Computed values

| compound | space group | system | functional | remark | result |
|---|---|---|---|---|---|
| beta-trisilicon tetranitride | P63/m | magnesium–carbon defect pair (Mg_Si–C_Si), charge state -1, C1 symmetry | r2SCAN | further local modes may be missing | smallest bond length r(C–N) at the defect centre 1.318 angstrom; net integrated spin magnetization 1 μ_B |
| amorphous HfO2 with 6.7 OH per nm² | - | C atom (bonded to 2 N, and to Hf of the surface) of intact adsorbed 1,3-dimethylimidazol-2-ylidene, coverage 0.84 per nm² | r²SCAN+rVV10 | one small patch, and a learned potential made the glass | bonded C–N distance 1.36 angstrom; bond length between adsorbate C and surface Hf 2.48 angstrom; z − z(top heavy atom of the adsorbate-free surface) -1.0 angstrom |